Cu2 Ni2 Rh1 Ta1 [Imm2, orthorhombic] by r²SCAN → mean atomic volume 12.2 Å³/atom
Ba1 In2 Ir1 [Cmcm, orthorhombic], (001) surface, 16.1 Å film by HSE03+SOC → workfunction 3.51 eV
Mo4 Pd4 V7 W1 [I4mm, tetragonal] by HSE06 → mixing enthalpy with respect to P4/nmm V2MoPd and P4/nmm W2MoPd -34.67 meV atom⁻¹
CaLaInGa [F-43m], (110) surface, 10.7 Å film by MVS (remark: doubtful) → electronic density of states near the Fermi level (within about 0.2 eV) 0.572 states/eV per atom
Al7 Cu2 Ni1 Pt2 [Cm, monoclinic], neutral antisite Al on the Cu sublattice (next to 5 Al and 3 Ni), 36-atom cell by r2SCAN+rVV10+SOC (remark: doubtful) → electronic density of states near the Fermi level (within about 0.4 eV) 0.406 states/eV per atom
HfPt3Pd4 [C2/m], Ta substituting for Hf, 1 in 4 by GGA-PBEsol (remark: doubtful: it relaxed to a cell whose proportions differ from the given one's by over 8%) → energy of substitution 1.09 eV
Ca1 Ir1 Ru1 Si2 [I-4m2, tetragonal], (100) surface, 8.2 Å film by r2SCAN+SOC → workfunction 4.30 eV
N7 Zr8 [C2/m, monoclinic], S-on-N substitution (site 4 of 4), 1 in 14 by r²SCAN → a-axis lattice constant 11.34 angstrom, unit-cell parameter b 6.559 angstrom, c 5.666 angstrom, mean dopant-site bond length (CN = 6) 2.446 angstrom, relative change in volume per atom 2.658 %
Cu1 H6 Sr1 Ti1 [F-43m, cubic], neutral Cu-site vacancy, 36-atom cell, from the pure elements by LDA (remark: doubtful: it includes the strain energy of another functional's geometry) → ΔE_f 0.91 eV
Ca2 P3 Pd2 Pt2 [I-4m2, tetragonal], neutral P-site vacancy (5-fold site), 36-atom cell, from the pure elements by PET-MAD-S 1.6 (machine-learned potential) → ΔE_f 2.34 eV
Cu2 Fe1 In1 Se4 [I-42m, tetragonal] by GGA-PBEsol → mean atomic volume 22.1 Å³/atom
Cr1 Ir1 Ni1 [P21/m, monoclinic], (010) surface, 8.3 Å film by HSE06 (remark: doubtful: it includes the strain energy of another functional's geometry) → surface energy per unit area 2.64 J m⁻²